| Formula | Space group | Case | Method | Remark | Result |
|---|---|---|---|---|---|
| cubic Y2O3 | Ia-3 | F on O's site, net spin 1 μB at charge 0 and 0 μB at charge -1, in a metastable form at charge 0 | r2SCAN | it has rearranged away from the named sites; the host also self-traps holes; such values missed their lab check | emission bandwidth at 0 K for hole capture by a center of charge -1 0.46 eV |
| monoclinic hafnium oxide | #14 | v_O–Mg_Hf pair, on the O site with 4 Hf neighbours at a mean 2.20 Å, net spin 1 μB at charge -1 and 0 μB at charge -2, in a metastable form at charge -1 | DD-r2SCAN | such values missed their lab check | luminescence band width at 0 K for capture of an electron by the defect with charge -1 0.48 eV |
| 4H-SiC | P63mc | Sc on Si's site next to interstitial H, on the quasi-cubic site of Si, net spin 1 μB at charge -1 and 0 μB at charge -2, in a metastable form at charge -1 | r2SCAN | one charge is never the lowest (negative U); such values missed their lab check | luminescence band width at 0 K for capture of an electron by the defect with charge -1 0.43 eV; emission bandwidth at 0 K for hole capture by a center of charge -2 0.30 eV |
| wurtzite aluminum nitride | - | H_i–B_Al pair, net spin 1 μB at charge 0 and 0 μB at charge -1, in a metastable form at charge -1 | HSE06 | one charge is never the lowest (negative U); such values missed their lab check | emission bandwidth at 0 K for hole capture by a center of charge -1 0.76 eV |
| beta-silicon nitride | - | H_i–v_N pair, on the N site with 3 Si neighbours at a mean 1.74 Å, net spin 0 μB at charge -2 and 1 μB at charge -3 | HISS | such values missed their lab check | emission bandwidth at 0 K for hole capture by a center of charge -3 0.66 eV |
| α-alumina | - | Pt_i, net spin 1 μB at charge +3 and 0 μB at charge +2 | HSE06 | the same atoms are lower as another defect; such values missed their lab check | luminescence band width at 0 K for capture of an electron by the defect with charge +3 0.78 eV; emission bandwidth at 0 K for hole capture by a center of charge +2 0.71 eV |
| diamond cubic silicon | #227 | Li_i–Pt_Si pair, net spin 1 μB at charge 0 and 2 μB at charge -1 | DD-r2SCAN | the spin is unsure; such values missed their lab check | luminescence band width at 0 K for capture of an electron by the defect with charge 0 0.11 eV; emission bandwidth at 0 K for hole capture by a center of charge -1 0.08 eV |
| α-germanium | - | N_Ge–C_Ge pair, net spin 1 μB at charge -2 and 0 μB at charge -3 | DD-r2SCAN | it has rearranged away from the named sites; one charge is never the lowest (negative U); depends on the cell's size; such values missed their lab check | emission bandwidth at 0 K for hole capture by a center of charge -3 0.06 eV |